We ran r2SCAN meta-GGA on fluorite-type purple plague (shear strain of +1.5% between the [001] and [110] directions) and found that its electronic DOS in a window of about ±0.2 eV centered on the Fermi energy is 0.294 states/eV per atom, its avg. Fermi velocity vF is 11.15 10⁵ m/s, its strain energy is 0.512 meV per atom and its τ_shear is 0.698 GPa.